Computed values

[RPBE + transition-state theory with a kT/h prefactor] an O vacancy near the interface of orthorhombic Hf0.5Zr0.5O2(100) on amorphous SiO2, 5.0 Å into the amorphous SiO2 from interface 1, total charge 0, reaction: Si-Si + HF → Si-F + H-Si (remark: one path at one site in one model; may include a change elsewhere in the stack; not checked against measurements): log10 kf (kf in s⁻¹, ZPE-corrected) at 125 °C = -4.3, log10 kf (kf in s⁻¹, ZPE-corrected) at 400 °C = 2.9, base-10 logarithm of the reverse rate constant (s⁻¹) including zero-point energy at 125 °C = -22.1, base-10 logarithm of the reverse rate constant (s⁻¹) including zero-point energy at 400 °C = -7.5